crystal & space group & case & functional & remark & ionization energy [eV] & observed \\
\hline
SrZnOTe(11-20) & No. 186 & film thickness 10.4 Å & GGA-PBEsol & - & 4.6 & - \\
NaReO4 & I41/a & (001) surface, 11.5 Å film & r²SCAN & - & 8.4 & - \\
half-Heusler TiIrAs(110) & - & film thickness 4.2 Å & vdW-DF3-opt1 & - & 4.3 & - \\
HgPb$_{2}$Br$_{4}$(001) & No. 12 & film thickness 21.7 Å & r²SCAN & - & 6.7 & - \\
Sr$_{2}$CuWO$_{6}$(100) & No. 87 & film thickness 10.7 Å & r²SCAN & - & 5.5 & - \\
SiGe(010) & No. 69 & slab thickness 14.3 Å, H-passivated & BEEF-vdW & - & 4.6 & - \\
Cd$_{2}$SnS$_{2}$Se(11-20) & No. 156 & film thickness 7.9 Å & GGA-PBEsol & - & 4.5 & - \\
CsScMnBr6 & P312 & (11-20) surface, 13.6 Å film & HISS & - & 7.8 & - \\
Mg$_{2}$BrI$_{3}$ & No. 6 & freestanding sheet, 3-layer slab & HSEsol & - & 7.0 & - \\
Sn3Ge2S2Se8 & Cm & sheet, 2 layers & r2SCAN+rVV10 & doubtful & 6.2 & - \\
PtSSe & - & sheet & r²SCAN & - & 6.2 & - \\
MgC$_{2}$(110) & No. 136 & film thickness 13.9 Å & DFT-LDA & - & 6.6 & - \\
LiMnIrO6 & P312 & (11-20) surface, 5.0 Å film & r2SCAN+rVV10 & - & 7.0 & - \\
KF(110) & No. 221 & film thickness 11.2 Å & r²SCAN & - & 5.8 & KF (Fm-3m): ionisation energy = 10.44 eV (photoelectric threshold) \\
Cd$_{3}$Se$_{2}$Te(010) & No. 9 & film thickness 7.6 Å & vdW-DF-cx & - & 5.6 & - \\
CsRbAuP(010) & No. 40 & film thickness 19.0 Å & DFT-LDA & - & 0.9 & - \\
W$_{3}$MoS$_{4}$Te$_{4}$ & No. 8 & freestanding sheet, 2-layer slab & r2SCAN+rVV10 & - & 5.2 & - \\
Cs$_{2}$RbScF$_{6}$ & - & (110) thin film, ~13 Å thick, indexed on the ordered crystal's axes, outermost F replaced by H & HSE & - & 5.3 & - \\
ScBi$_{3}$Se$_{6}$(010) & No. 11 & film thickness 6.0 Å & HISS+SOC & - & 5.8 & - \\
Cd$_{3}$Zn$_{2}$SeTe$_{4}$(100) & No. 119 & film thickness 8.8 Å & HSE & - & 5.7 & - \\
ZnIn$_{2}$GeN$_{4}$(100) & No. 121 & film thickness 7.1 Å & HISS & - & 6.8 & - \\
BSe & No. 42 & freestanding sheet, 3-layer slab & revTPSS & - & 5.4 & - \\
PbMn2I6 & C2/m & sheet, 2 layers & r2SCAN+rVV10 & - & 6.1 & - \\
GaBNP & - & freestanding sheet & r²SCAN & - & 5.5 & - \\
Y$_{2}$LuScO$_{6}$(010) & No. 14 & film thickness 5.5 Å & r²SCAN & - & 5.8 & - \\
UO$_{2}$F$_{2}$ & No. 166 & freestanding sheet, 1L & HISS & - & 11.3 & - \\
CaTl$_{2}$Br$_{4}$(001) & No. 12 & film thickness 15.8 Å & GGA-PBEsol & - & 6.1 & - \\
Lu$_{2}$MoO$_{6}$(101) & No. 121 & film thickness 11.6 Å & GGA-PBEsol & - & 6.5 & - \\
Hf3TiS2Se6 & C2 & sheet, 2 layers & rev-vdW-DF2 & doubtful: the cells may differ in a second way, such as a distortion that only some of them made, so their differences needn't come from the stated change & 5.8 & - \\
Mg2Pb2SnS5 & R3m & (11-20) surface, 7.9 Å film & HISS & doubtful: the cells may differ in a second way, such as a distortion that only some of them made, so their differences needn't come from the stated change & 5.6 & - \\
Li4UO5 & I4/m & (110) surface, 4.7 Å film & sX-LDA & - & 6.5 & - \\
Ag$_{3}$Zn$_{2}$F$_{8}$(110) & No. 12 & film thickness 11.1 Å & WC & - & 7.0 & - \\